{"compound": "Ti2SnO6", "space_group": "Pnnm", "method": "r2SCANh", "high-frequency relative permittivity": 5.34, "frequency of the lowest-lying optic mode at the zone centre [cm⁻¹]": -67, "highest phonon frequency at Γ with the non-analytical term correction [cm⁻¹]": 825}
{"compound": "pyrochlore Pt₂Bi₂O₇", "method": "r2SCANh", "high-frequency relative permittivity": 7.64, "frequency of the lowest-lying optic mode at the zone centre [cm⁻¹]": -25, "highest phonon frequency at Γ with the non-analytical term correction [cm⁻¹]": 682}